First-principles data

formula  symmetry  system  theory  density of states within about 0.4 eV of the Fermi level [states/eV per atom]
rhombohedral ordered Sn0.25Si0.25Ge0.5  R3m, No. 160  Al_Si center, sublattice concentration 1/7  optB86b-vdW  0.128
monoclinic ordered TiS0.25Se1.75  Pm, No. 6  -  DFT (LDA)  0.436
LiTlGe  P63mc  -  PW91  0.222
B2 YAu  Pm-3m  neutral Au-on-Y antisite, 32-atom cell  DFT-PBE  0.644